- Al2O3(0001) (α phase, clean surface), ordered monolayer of the phosphonic acid C2H7O3P (R-PO(OH)2 → RPO3H* + H*, R = ethyl, H* on a surface anion), areal density 5.11 nm⁻², 1-molecule supercell: rev-vdW-DF2 (remark: protons moved, so the layer isn't quite the equation's product; includes a rearrangement of the surface) mean number of adsorbate–substrate bonds 3 per molecule, mean molecule–substrate oxygen–aluminum bond distance 1.84 Å